r²SCAN+rVV10 run on (-111)-oriented monoclinic HfO2 after surface hydroxylation (2.3 × 10¹⁴ terminal and 2.3 × 10¹⁴ bridging OH groups/cm²), surface O atom (bonded to Hf, and to Ti of the adsorbate; accepting an H bond from O; level with the adsorbate-free surface's top heavy atom) beside the adsorbed product of the step O-H* + Ti(OiPr)4 → O-Ti(OiPr)3* + iPrOH, surface coverage 0.76 nm⁻² (remark: the product may have lower forms) finished: bond distance R(O–Hf) = 2.07 Å, interatomic distance of the O-Ti bond (substrate to adsorbate) = 1.77 Å, acceptor···H separation in the H bond accepted from O–H = 2.03 Å